First-principles data

TlMoHBr6 in No. 5 was studied in r2SCAN+U+rVV10, where its ΔHf equals -0.63 eV per atom.